First-principles data

According to GGA-PBEsol, Ga3AlN2Sb2 [Cm] has a mean Sb–neighbor distance (4 nearest neighbors) of 2.874 angstrom.

At the GGA-PBE level, In2Ga2P2SbAs [Pmm2] (3 + 3 superlattice) shows a mean Sb–neighbor distance (4 nearest neighbors) of 2.718 angstrom.

At the GGA-PBE level, GaAlSbAs [Pm] (1 + 1 superlattice) shows a mean Sb–neighbor distance (4 nearest neighbors) of 2.652 angstrom and a mean As–neighbor distance (4 nearest neighbors) of 2.534 angstrom.

At the GGA-PBEsol level, InGa3As2Sb2 [Pm] shows a mean Sb–neighbor distance (4 nearest neighbors) of 2.679 angstrom.

At the GGA-PBE level, In2GaAlSb4 [Pm] shows a mean Sb–neighbor distance (4 nearest neighbors) of 2.786 angstrom.

At the GGA-PBEsol level, In4P2SbAs [Pmm2] (2 + 2 superlattice) shows a mean Sb–neighbor distance (4 nearest neighbors) of 2.768 angstrom.